crystal; case; theory; remark; ⁷¹Ga QCC (C_Q) [MHz]; asymmetry ηQ of the quadrupole coupling tensor
InGaZnO₄ in the amorphous phase; "Ga atom (bonded to 5 O; to 6 O without the defect; 2.19 Å from the defect) at an O vacancy (charge +2; the missing O was bonded to 1 In, 2 Ga and 1 Zn; nearest metals Ga at 2.2 Å, Ga at 2.2 Å, In at 2.3 Å, Zn at 2.7 Å and In at 3.3 Å)"; r2SCAN; "such values missed their lab check; a learned potential made the glass"; 17.2; 0.29